Calculated properties

| compound | system | method | remark | Ba 3d core-level binding energy shift relative to substitutional Ba on the Hf site in charge state -2 [eV] |
|---|---|---|---|---|
| monoclinic hafnium dioxide | Ba-on-Hf substitution paired with a Ta-on-Hf substitution, charge -1, atom: Ba with 7 O at 2.36 to 2.59 Å, part of the defect | HSE06 ΔSCF on r2SCAN geometries | such values missed their lab check, which had only other elements | 0.27 |